When ZrNbGaC (space group P-3m1, no. 164) (ordered, space group P3m1, 0% unlike pairs) is calculated with r²SCAN, the V/N is 15.7 Å3/atom.